Computed values

Crystal & Case & Functional & Remark & (0/-1) charge transition level above the VBM of Al0.25Ga0.75N [eV] \\
\hline
•N≡Si2Ga center near the Si3N4 interface with polar Al0.25Ga0.75N surfaces & 1.4 Å into the amorphous Si3N4 from interface 1, the metal face, (0001), of Al0.25Ga0.75N against Si3N4 & TASK & one site in one model; the glass itself may hold the carrier; the carrier is trapped on other atoms nearby; the same calculation in HSE06 missed its lab check & 0.97 \\